DFT results

At the r²SCAN+rVV10 level, the band of the bend of OH bonded to Si (mixed with the Si-O stretch of OH bonded to Si; motion of the slab's own bonds; 3 modes per cell) at the reacting site after the step O-H* + HfI4 → O-HfI3* + HI on OH-terminated α-cristobalite SiO<sub>2</sub>(101) with 4.9 single Si-OH groups per nm² (in-plane cell area of 1.6 nm²) (remark: the product may have lower forms; less sure, as it couples to atoms that were held) shows a share of the assigned vibration in the band of 65 %.